Computed values

wurtzite-structure ZnO with 25% of its cation sites occupied by Mn, zero stress, one Zn36Mn12O48 special quasirandom structure (SQS); r2SCAN+rVV10 (remark: an electronic state is unsure); effective coordination number (ECN) of Zn: 4.0; average length of bonds to Zn: 1.970 angstrom; effective coordination number (ECN) of Mn: 4.0; average length of bonds to Mn: 2.037 angstrom; effective coordination number (ECN) of O: 4.0; average length of bonds to O: 1.985 angstrom
Na-Al co-doped h-BN-like ZnO (4.17% Na, 4.17% Al of cation sites), constrained to be planar, zero stress, one Zn44Na2Al2O48 special quasirandom structure (SQS); r2SCAN+rVV10; effective coordination number (ECN) of Zn: 4.4; average length of bonds to Zn: 2.023 angstrom; effective coordination number (ECN) of Na: 4.8; average length of bonds to Na: 2.200 angstrom; effective coordination number (ECN) of Al: 4.8; average length of bonds to Al: 1.871 angstrom